Calculated properties

Task: estimate the PBE result for the pseudobrookite iron(III) titanate (001) surface (5.1 Å thick film) (remark: not the ground state; doubtful).
Answer: electronic density of states near the Fermi level (within about 0.2 eV) 0.297 states/eV per atom and spin polarization near E<sub>F</sub> 2.80 %

Task: estimate the r2SCAN result for the (110) surface of Ra in Im-3m (17.9 Å film).
Answer: electronic density of states near the Fermi level (within about 0.2 eV) 1.070 states/eV per atom

Task: estimate the PBE result for the (11-20) surface of PtSeTe in P3m1 (9.8 Å film).
Answer: electronic density of states near the Fermi level (within about 0.2 eV) 0.311 states/eV per atom

Task: estimate the r2SCAN result for the (110) surface of rock-salt ZrC in Fm-3m (9.9 Å film).
Answer: electronic density of states near the Fermi level (within about 0.2 eV) 0.238 states/eV per atom

Q: What does revPBE give for the NiAs-type chromium(II) telluride (10-10) surface (14.0 Å thick film)?
A: The electronic density of states near the Fermi level (within about 0.2 eV) is 0.541 states/eV per atom, the spin polarization near E<sub>F</sub> is 47.11 % and the maximum local spin moment is 4.038 μ_B.

Task: estimate the vdW-DF-cx result for the (11-20) surface of TiNiSi4 in R-3m (7.3 Å film).
Answer: electronic density of states near the Fermi level (within about 0.2 eV) 0.473 states/eV per atom

Task: estimate the PBEsol result for the C49 hafnium digermanide (010) surface (14.7 Å thick film).
Answer: electronic density of states near the Fermi level (within about 0.2 eV) 0.334 states/eV per atom

Task: estimate the PBE result for the CsCl-type ZrRu (110) surface (13.7 Å thick film).
Answer: electronic density of states near the Fermi level (within about 0.2 eV) 0.618 states/eV per atom

Task: estimate the r2SCAN result for the (010) surface of Ta2TiVC4 in C2/m (7.7 Å film).
Answer: electronic density of states near the Fermi level (within about 0.2 eV) 0.381 states/eV per atom

Q: What does r2SCAN+rVV10 give for fcc lanthanum metal in Fm-3m?
A: The electronic density of states near the Fermi level (within about 0.2 eV) is 1.812 states/eV per atom and the Fermi velocity averaged over the Fermi surface is 4.142 10⁵ m/s.

Task: estimate the PBEsol result for the (11-20) surface of gamma-MoC in P-6m2 (8.7 Å film).
Answer: electronic density of states near the Fermi level (within about 0.2 eV) 0.453 states/eV per atom

Q: What does PBE give for the delta-hafnium(III) nitride (110) surface (6.4 Å thick film) (remark: doubtful)?
A: The electronic density of states near the Fermi level (within about 0.2 eV) is 0.402 states/eV per atom.

Task: estimate the r2SCAN result for a (001) film of CoAl (about 12 Å thick (on the ordered crystal's own axes), with Si for the outermost Al).
Answer: electronic density of states near the Fermi level (within about 0.2 eV) 0.589 states/eV per atom, spin polarization near E<sub>F</sub> -17.08 % and maximum local spin moment 1.149 μ_B

Task: estimate the PBE result for the Cu<sub>3</sub>Co (001) surface in Cmcm (5.3 Å thick film).
Answer: electronic density of states near the Fermi level (within about 0.2 eV) 0.851 states/eV per atom, spin polarization near E<sub>F</sub> -60.75 % and maximum local spin moment 1.810 μ_B

Q: What does PBE give for a (11-20) film of ZrWC2 (about 9 Å thick (on the ordered crystal's own axes))?
A: The electronic density of states near the Fermi level (within about 0.2 eV) is 0.531 states/eV per atom.

Task: estimate the RPBE result for the rutile vanadium(IV) oxide (100) surface (11.3 Å thick film).
Answer: electronic density of states near the Fermi level (within about 0.2 eV) 0.424 states/eV per atom, spin polarization near E<sub>F</sub> 99.22 % and maximum local spin moment 1.276 μ_B